Computed values

monoclinic Al5AsCa4O14 [Cm] was studied in r2SCAN, where its shear modulus equals 52 GPa and its Young's modulus (Y) equals 133 GPa.
Within r2SCAN, rhombohedral Al2N3Ti5 [R-3m] is found to have a shear modulus of 132 GPa and a Young's modulus (Y) of 320 GPa.
hexagonal CaFLiO4Ta2 [P-6c2] was studied in r2SCAN, where its shear modulus equals 74 GPa and its Young's modulus (Y) equals 186 GPa.
Within r²SCAN+D4, monoclinic C16H20B2N2 [P21/c] is found to have a shear modulus of 6 GPa and a Young's modulus (Y) of 15 GPa.
tetragonal Ba3GeSc [P4/nmm] was studied in r2SCAN, where its shear modulus equals 12 GPa and its Young's modulus (Y) equals 28 GPa.
tetragonal Cu2GeTe4Zn [I-42m] was studied in r2SCAN, where its shear modulus equals 26 GPa and its Young's modulus (Y) equals 68 GPa.
Within r2SCAN, W7N [Amm2] is found to have a shear modulus of 165 GPa and a Young's modulus (Y) of 424 GPa.
Within r²SCAN+rVV10, rhombohedral bismuth scandate [R3c] is found to have a shear modulus of 44 GPa and a Young's modulus (Y) of 116 GPa.
orthorhombic BReW [Ima2] was studied in r2SCAN, where its shear modulus equals 185 GPa and its Young's modulus (Y) equals 477 GPa.
Within r2SCAN, tetragonal Ba4FN8RbZr4 [I4/mmm] is found to have a shear modulus of 33 GPa and a Young's modulus (Y) of 88 GPa.
Within r2SCAN, triclinic Bi3O12PaSr4 [P-1] is found to have a shear modulus of 54 GPa and a Young's modulus (Y) of 142 GPa.
trigonal Al2Ir3Mn [P-3m1] was studied in r2SCAN, where its shear modulus equals 130 GPa and its Young's modulus (Y) equals 330 GPa.
monoclinic As2PtSr [P21/c] was studied in r2SCAN, where its shear modulus equals 28 GPa and its Young's modulus (Y) equals 75 GPa.
cubic lithium orthoniobate [I-43m] was studied in r²SCAN+rVV10, where its shear modulus equals 67 GPa and its Young's modulus (Y) equals 166 GPa.
tetragonal Al4CuGaW2 [P42/mcm] was studied in r2SCAN, where its shear modulus equals 114 GPa and its Young's modulus (Y) equals 279 GPa.
tetragonal Cu2O5Pd3 [P42/m] was studied in r²SCAN+U, where its shear modulus equals 39 GPa and its Young's modulus (Y) equals 109 GPa.
rhombohedral InNi4O14Tl3 [R-3m] was studied in r²SCAN+U, where its shear modulus equals 104 GPa and its Young's modulus (Y) equals 269 GPa.
Within r²SCAN+U, cubic F6K2NaW [Fm-3m] is found to have a shear modulus of 20 GPa and a Young's modulus (Y) of 54 GPa.
Within r²SCAN+rVV10, monoclinic Bi2HfO4Se [P21/c] is found to have a shear modulus of 51 GPa and a Young's modulus (Y) of 133 GPa.
rhombohedral BCoO3 [R-3c] was studied in r2SCAN, where its shear modulus equals 162 GPa and its Young's modulus (Y) equals 397 GPa.
Within r²SCAN+U, trigonal Ga2Ge2Ni2O9 [P-3c1] is found to have a shear modulus of 106 GPa and a Young's modulus (Y) of 276 GPa.
trigonal As2Ca3F4Hf [P-3m1] was studied in r2SCAN, where its shear modulus equals 50 GPa and its Young's modulus (Y) equals 124 GPa.
Within r2SCAN, Cu8Al2Si [C2/m] is found to have a shear modulus of 51 GPa and a Young's modulus (Y) of 137 GPa.
triclinic Cl3F12In2P2Sb [P1] was studied in r²SCAN+rVV10, where its shear modulus equals 4 GPa and its Young's modulus (Y) equals 11 GPa.